Calculated properties

Sn2OBr2·H2O (P42) by r2SCAN+rVV10 -> calculated minimum direct energy gap 2.64 eV